First-principles data

compound, symmetry, case, theory, remark, maximum zone-center phonon frequency (no LO-TO splitting) [cm-1]
ordered Cd0.5Zn0.5S0.5Se0.5, #186, -, DFT (PBEsol), without LO-TO splitting, 326
Zn4AgAu3, #166, at 5 GPa, MACE-MPA-0 (machine-learned potential), without LO-TO splitting, 161